r2SCAN shifted to the HSE06 gap predicts that Rb3TlOs2O8 (P-3m1) has a refractive index at 589 nm (across c) of 2.14 and a refractive index at 589 nm (along c) of 2.15.
r2SCAN gives tetragonal NbPd4Al5 (No. 123) a reflectance (450 nm) of 42 %, a reflectance (550 nm) of 52 %, a reflectance (633 nm) of 63 % and a reflectance (650 nm) of 64 %.